Calculated properties

| Crystal | System | Theory | Density of states within about 0.2 eV of the Fermi level [states/eV per atom] | Spin polarisation near the Fermi level [%] | Largest spin moment on one atom [μB] | Energy relative to the unstrained cell [meV/atom] | Mean in-plane stress, positive in tension [N/m] |
|---|---|---|---|---|---|---|---|
| VSn2PtS8 | sheet, -1.6% biaxial strain in its plane | LDA | 0.300 | 92.83 | 0.865 | 5.784 | -1.561 |